DFT (PBE) predicts that Sn₂GeSi₅ [Cm] has an E_f of 0.1 eV per atom.
MACE-MPA-0 (machine-learned potential) gives TiHf₂NbO₈ [P2] an E_f of -3.3 eV per atom.